First-principles data

PBEsol+D3 run on CaMgGe [F-43m, no. 216] finished: B0 = 46 GPa
GGA-PBEsol run on Mg2Ti2Au2AgZn [P-4m2, no. 115] finished: B0 = 116 GPa
r²SCAN run on AlHF2 [C2/c] finished: B0 = 42 GPa
PET-OMat-S (machine-learned potential) run on CaZn3Al [I4mm, no. 107] finished: B0 = 53 GPa
HSE run on Ni3InSn2 [P6/mmm, no. 191] finished: B0 = 123 GPa
HSE run on TiIrRhAl [I-4m2, no. 119] finished: B0 = 241 GPa
MACE-MPA-0 (machine-learned potential) run on La2NiGa [R3m] (remark: doubtful: it relaxed to a cell whose proportions differ from the given one's by over 8%) finished: B0 = 45 GPa
WC run on TiGe2O6 [P-31m, no. 162] finished: B0 = 235 GPa